Calculated properties

DFT-HSE06 predicts that Sr$_{Zr}$–F$_{i}$ in monoclinic ZrO$_2$ (remark: Sr_Zr–F_i(0) can rearrange into a lower defect; the host may rearrange around Sr_Zr–F_i(0); Sr_Zr–F_i can rearrange into a lower defect; the host may rearrange around Sr_Zr(0); the host may rearrange around F_i(0); F_i can rearrange into a lower defect) has a binding energy (positive if they attract) (between neutral defects) of 1.67 eV.

DFT-HSE06 predicts that a random alloy of Sb$_{1.75}$Cr$_{0.25}$S$_3$ (P1, triclinic) (remark: The cell didn't keep the structure that is given, since its atoms moved up to 1.2 Å from their sites, so its values are those of a distorted form) has a calculated band gap of 1.2 eV.

DFT-r2SCAN gives the (001) surface of CmSi2 (I41/amd) (ending in Si over Cm) a tensile surface stress averaged over directions of 0.0 N/m.

DFT-r2SCAN gives the SrPd$_2$Al$_9$ (101) surface (I4$_1$/amd, tetragonal) (terminated by Sr over 2 Al and, on the other side, terminated by 2 Al over 2 Al and 3 Al) a mean surface energy of 0.84 J/m² and a mean tensile surface stress averaged over directions of 1.2 N/m.